DFT results

| Compound | Symmetry | Case | Method | Remark | Result |
|---|---|---|---|---|---|
| hexagonal La2PdCuGe2 | P-6m2, No. 187 | - | r2SCAN+SOC | - | density of states within about 0.2 eV of the Fermi energy 0.491 states/eV per atom |
| monoclinic Ba2AuN2 | C2/c, No. 15 | (010) facet, 6.4 Å slab | hybrid DFT (HSE06) | - | density of states within about 0.2 eV of the Fermi energy 0.554 states/eV per atom |
| tetragonal Mg2ScZn | I4/mmm, No. 139 | (100) facet, 11.3 Å slab | r2SCAN+D3(BJ) | doubtful | density of states within about 0.2 eV of the Fermi energy 0.717 states/eV per atom |
| monoclinic FeTa2S6 | C2/m, No. 12 | - | r2SCAN+rVV10 | - | density of states within about 0.2 eV of the Fermi energy 0.164 states/eV per atom; spin polarization around the Fermi energy -18.95 %; maximum local spin moment 2.486 μB |